| Crystal | Symmetry | Method | Remark | Result |
|---|---|---|---|---|
| In₂HgTe₂ (indium mercury telluride) | #11 | HSE | - | density of states within about 0.2 eV of the Fermi energy 0.311 states/eV per atom |
| La₂NCl | #166 | MACE-MPA-0 (machine-learned potential) | without LO-TO splitting | ω_max(Γ) 279 1/cm |